Calculated properties

Task: estimate the GFN1-xTB (tight binding) result for indium gallium aluminum nitride (In2Ga3AlN6) in No. 156.
Answer: volume per atom 14.2 Å³ per atom

Q: What does PBEsol give for tantalum ruthenium nitride (TaRuN2) in No. 174?
A: The theoretical VBM–CBM gap is 0.00 eV.

Q: What does r2SCAN give for eta2-AlCu (under uniaxial strain of +3% in the [001] direction)?
A: The DOS near EF (about ±0.2 eV) is 0.199 states/eV per atom, the E(ε) − E(0) is 6.174 meV per atom and the uniaxial stress (tension positive) is 4.888 GPa.

Task: estimate the MACE-MPA-0 (machine-learned potential) result for barium iron lead oxide (BaFe2PbO6) in No. 123.
Answer: lowest q = 0 optical phonon frequency ν_opt (minus sign if imaginary) -70.04 cm-1

Task: estimate the PET-MAD-S 1.6+D3(BJ) (machine-learned potential) result for Rb2Ca2Cl5Br in No. 65.
Answer: formation enthalpy -2.59 eV per atom

Q: What does PBEsol give for silicon diselenide (SiSe2) in No. 152 ((0001)-plane biaxial strain: -0.5%)?
A: The theoretical VBM–CBM gap is 1.37 eV.
When unstrained SiSe2 (phase not stated) is measured, the band gap is 2.4 eV.

Q: What does PBEsol give for Pb2AsTaO6 in No. 38 (at the lattice parameters of Pb2SbTaO6)?
A: The average nearest-neighbor distance ⟨dNN⟩ is 1.949 Å and the As-site bond length averaged over the 6 nearest neighbours is 2.200 Å.

Q: What does PBE+D3(BJ) give for Ga4Te3Se in P3m1 (+1.5% biaxial strain in the (0001) plane)?
A: The a-axis lattice constant is 4.067 Å, the c lattice constant is 16.31 Å, the crystal density is 5.266 g/cm³, the average nearest-neighbor distance ⟨dNN⟩ is 2.551 Å, the shortest Te–neighbor distance in the first coordination shell is 2.674 Å and the longest Te–neighbour distance in the first coordination sphere is 2.678 Å.